Computed values

crystal  space group  system  theory  result
CaMgSnF₆  P312  119Sn nuclear gamma resonance (NGR) spectrum  DFT (r2SCAN)  Sn IS vs. CaSnO₃ or SnO₂ 4.61 mm/s; Mössbauer quadrupole splitting of tin 0.00 mm/s; EFG Vzz (Sn) -0.022 ×10²¹ V/m²; EFG asymmetry parameter η at the Sn site 0.00
Ra3SrSn2O6  P-3m1  119Sn Mössbauer spectrum  DFT (r2SCAN)  Sn IS vs. CaSnO₃ or SnO₂ 1.79 mm/s; Mössbauer quadrupole splitting of tin 2.05 mm/s; EFG Vzz (Sn) -24.8 ×10²¹ V/m²; EFG asymmetry parameter η at the Sn site 0.00
K₃Np₃SnS₈  R-3m  119Sn nuclear gamma resonance (NGR) spectrum  r2SCAN+rVV10  Sn IS vs. CaSnO₃ or SnO₂ 2.16 mm/s; Mössbauer quadrupole splitting of tin 0.05 mm/s; EFG Vzz (Sn) -0.58 ×10²¹ V/m²; EFG asymmetry parameter η at the Sn site 0.00
Zr₄GaSnN₂  P-6m2  119Sn nuclear gamma resonance (NGR) spectrum  DFT (r2SCAN)  Sn IS vs. CaSnO₃ or SnO₂ 2.01 mm/s; Mössbauer quadrupole splitting of tin 2.30 mm/s; EFG Vzz (Sn) -27.7 ×10²¹ V/m²; EFG asymmetry parameter η at the Sn site 0.00
Nb₅Sn₂Ge  I4/mcm  119Sn nuclear gamma resonance (NGR) spectrum  DFT (r2SCAN)  Sn IS vs. CaSnO₃ or SnO₂ 1.54 mm/s; Mössbauer quadrupole splitting of tin -0.96 mm/s; EFG Vzz (Sn) 11.6 ×10²¹ V/m²; EFG asymmetry parameter η at the Sn site 0.06
Ac₂NiSnO₆  P2₁/c  119Sn nuclear gamma resonance (NGR) spectrum  DFT (r2SCAN)  Sn IS vs. CaSnO₃ or SnO₂ 0.19 mm/s; Mössbauer quadrupole splitting of tin -0.08 mm/s; EFG Vzz (Sn) 0.87 ×10²¹ V/m²
Ca₃Ni₈Sn  R3m  119Sn nuclear gamma resonance (NGR) spectrum  DFT (r2SCAN)  Sn IS vs. CaSnO₃ or SnO₂ 1.83 mm/s; Mössbauer quadrupole splitting of tin -0.07 mm/s; EFG Vzz (Sn) 0.86 ×10²¹ V/m²; EFG asymmetry parameter η at the Sn site 0.00
GaSnS3  P21  119Sn Mössbauer spectrum  r2SCAN+rVV10  Sn IS vs. CaSnO₃ or SnO₂ 2.63 mm/s; Mössbauer quadrupole splitting of tin 0.30 mm/s; EFG Vzz (Sn) -3.66 ×10²¹ V/m²; EFG asymmetry parameter η at the Sn site 0.19